compound, space group, case, functional, remark, "dissociation barrier of adsorbed H2S (MLIP, on MLIP-relaxed structures) [eV]", "energy of the H2S dissociation transition state, optimised and evaluated with a machine-learned interatomic potential [eV]"
orthorhombic NiGe, Pnma, (011) surface, "PET-MAD, on structures that it relaxed and DFT didn't", "on (011), S next to Ni, H to Ge", 0.28, -0.24